{"formula": "orthorhombic HfAsS", "sg": "Immm, No. 71", "xc": "PBEsol with spin–orbit coupling", "plasma energy (a) [eV]": 2.5, "plasma energy (b) [eV]": 0.88, "plasma energy (c) [eV]": 0.88}
{"formula": "orthorhombic Nb2B3", "sg": "Cmcm, No. 63", "xc": "r²SCAN", "plasma energy [eV]": 5.7, "root mean square Fermi speed [×10⁶ m/s]": 0.68, "states of both spins at Fermi level [per eV per atom]": 0.27, "electron phonon coupling lambda": 0.41, "transport electron phonon coupling": 0.41, "phonon energy below which half of the transport coupling lies [meV]": 29}